DFT results

| formula | symmetry | case | theory | remark | result | expt. |
|---|---|---|---|---|---|---|
| AsGa₃P₂ | P4̄m2, no. 115 | - | PBEsol+D3(BJ) | - | volume per atom 21 A^3/atom | - |
| HgSe₂Zn | R3m, no. 160 | - | MACE-MPA-0 (machine-learned potential) | - | volume per atom 27 A^3/atom | - |
| HgGeSe2 | - | sheet, two layers, parallel, Se over Se | DFT-PBEsol | doubtful: the gap is so narrow that the bands may be crossed or inverted | calculated bandgap 0.0 eV | - |
| GaInSSe | - | 2D form, two layers, parallel, S over a hollow | vdW-DF2 | - | calculated bandgap 1.2 eV | - |
| CdMgSSe | P3m1, no. 156 | - | PBE0@PBE | - | calculated bandgap 3.4 eV | - |
| InS | - | 2D form, two layers, parallel, S over S | PBE+D3(BJ) | - | electron affinity (EA) 4.6 eV | - |
| GaInSeTe | - | 2D form, two layers, turned 180°, Se over Te | MACE-MPA-0+D3(BJ) (machine-learned potential) | - | binding energy per unit area between the two layers 0.209 J/m2 | - |
| S₄SnTi | P3m1, no. 156 | - | PBE+D3(BJ) | doubtful | directionally averaged hole effective mass (harmonic mean) 0.764 m_0 | - |
| LaY2AlO6 | R3 | - | DFT-r2SCAN | - | a 5.637 Å; lattice parameter c 14.77 Å; density 5.391 g/cm3; avg. NN distance rNN 2.061 Å; mean bond length at the Y site for 6-fold coordination 2.285 Å | - |
| Ag₄AlMgSc₂ | P4/nmm, no. 129 | 2 + 2 superlattice | PET-OMAD-S (machine-learned potential) | - | enthalpy of formation -0.3 eV per atom | - |
| SnS2 | - | sheet, two layers, parallel, S over Sn | revPBE+D3 | - | ionization energy 6.6 eV | - |
| BrIIn₂ | C2/m, no. 12 | 2 + 2 superlattice | DFT-PBEsol | - | Debye temperature derived from elastic moduli 138.7 K | - |
| AsGa₄PSb₂ | P4̄m2, no. 115 | 1 + 1 superlattice | PET-OMat-S+D3(BJ) (machine-learned potential) | - | enthalpy of formation -0.2 eV per atom | - |
| NbMoSe2S2 | P3m1 | 4 + 4 superlattice | DFT (LDA) | - | volume per atom 19 A^3/atom | - |
| NaTaO3 | Amm2 | - | DFT-r2SCAN | - | calculated bandgap 2.8 eV | NaTaO3 (perovskite, Pnma): band gap = 4.0 eV (powder, solid-state synthesis at 850 °C) |
| CuNi₂Pt | P3m1, no. 156 | - | rSCAN | - | net magnetization 0.4 μ_B/atom | - |
| B₂CdLi | P6̄m2, no. 187 | 3 + 3 superlattice | DFT-PBE | doubtful: it includes the strain energy of another functional's geometry | enthalpy of formation 0.2 eV per atom | - |
| C₆Nb₅Ta | P6̄2m, no. 189 | - | DFT-PBEsol | - | electronic DOS in a window of about ±0.4 eV centered on the Fermi energy 0.454 states/eV per atom | - |
| In3AlP2Sb2 | Pmm2 | - | DFT-PBEsol | - | volume per atom 28 A^3/atom | - |
| CdCl₂ | - | 2D form | rev-vdW-DF2 | - | enthalpy of formation -1.2 eV per atom | - |
| NiPdSi₂ | P2₁/m, no. 11 | - | DFT-PBE | - | electronic DOS in a window of about ±0.4 eV centered on the Fermi energy 0.319 states/eV per atom | - |
| Sb₂SeTe₂ | - | 2D form, two layers, turned 180°, Se over Sb | PBE+D3(BJ) | - | calculated Eg^dir 0.451 eV | - |
| BeCSSi | - | 2D form, two layers, parallel, S over Be | HSE06@PBE | doubtful | ionization energy 5.4 eV | - |
| SbScSeTe₂ | - | 2D form, two layers, turned 180°, Te over Se | PBE+D3(BJ) | doubtful | ionization energy 5.6 eV | - |
| Ir₂TiW | Pmm2, no. 25 | - | DFT-PBEsol | - | density 17.35 g/cm3; avg. NN distance rNN 2.673 Å; a 2.781 Å; lattice constant b 4.446 Å; lattice parameter c 4.770 Å; mean bond length at the Ti site for 12-fold coordination 2.753 Å | - |
| cubic AlLaO₃ | Pm3̄m, no. 221 | - | DFT-r2SCAN | - | a 3.787 Å; density 6.539 g/cm3; avg. NN distance rNN 2.050 Å; mean bond length at the Al site for 6-fold coordination 1.894 Å | a = 3.79 Å (E2_1 (perovskite type), listed as cubic, diffraction); AlLaO3 (pseudocubic perovskite, R-3c): density = 6.51 g/cm³ (single crystal, 298 K) |
| MoRu₆W | P6̄m2, no. 187 | - | RPBE | - | electronic DOS in a window of about ±0.4 eV centered on the Fermi energy 0.990 states/eV per atom | - |
| ScBN2 | P3m1 | - | DFT-PBEsol | - | volume per atom 10 A^3/atom | - |
| AlInMnNi | P4mm, no. 99 | 1 + 1 superlattice | DFT (LDA) | doubtful: it includes the strain energy of another functional's geometry | enthalpy of formation -0.2 eV per atom | - |
| CoFe₂NRh | P4/mmm, no. 123 | 1 + 1 superlattice | DFT-PBE | - | volume per atom 11 A^3/atom | - |
| Cr₂S₂Se | - | 2D form | DFT-HSE06 | - | calculated bandgap 0.0 eV | - |
| AuTi | P3̄m1, no. 164 | 2 + 2 superlattice | DFT-PBE | - | electronic DOS in a window of about ±0.4 eV centered on the Fermi energy 0.847 states/eV per atom | - |